Compound & Space group & System & Functional & Remark & Result \\
\hline
4H-SiC & P63mc & B on C's site next to interstitial F, 4H polytype, charge +4, Cs symmetry, atom: the defect's B, with 3 C and 3 Si as neighbours & PBEsol at r²SCAN's lattice & - & ω$_{E}$ (stiffest axis, all other atoms clamped, 96-site cell, 1 k-point) 572 cm^-1 \\
zircon-type HfSiO$_{4}$ & - & (P$_\text{Si}$ + La$_\text{Hf}$) complex, charge -2, C1 symmetry, atom: the defect's P, with 3 O and 1 Si as neighbours & r2SCAN meta-GGA & - & largest wavenumber from the one-atom partial Hessian (rest of the lattice frozen) 744 cm^-1; middle principal Einstein frequency of the atom with the rest of the lattice held fixed 614 cm^-1; single-atom vibrational frequency in the softest direction with all other atoms frozen 580 cm^-1 \\
cubic Y$_{2}$O$_{3}$ & Ia$\bar{3}$ & (H$_\text{i}$ + v$_\text{O}$) complex, charge +1, C1 symmetry, atom: the defect's H, with 4 Y and 4 O as neighbours & r2SCAN meta-GGA & the H fills the vacancy & largest wavenumber from the one-atom partial Hessian (rest of the lattice frozen) 1085 cm^-1; middle principal Einstein frequency of the atom with the rest of the lattice held fixed 854 cm^-1; single-atom vibrational frequency in the softest direction with all other atoms frozen 838 cm^-1 \\
CuAu-I ordered GaInAs$_{2}$ & - & (v$_\text{As}$ + Si$_\text{Ga}$) complex, In and Ga in alternate (001) planes (the real alloy is mostly random), charge 0, Cs symmetry, atom: the defect's Si, with 3 As as neighbours & r2SCAN meta-GGA & - & largest wavenumber from the one-atom partial Hessian (rest of the lattice frozen) 265 cm^-1; middle principal Einstein frequency of the atom with the rest of the lattice held fixed 256 cm^-1; single-atom vibrational frequency in the softest direction with all other atoms frozen 248 cm^-1 \\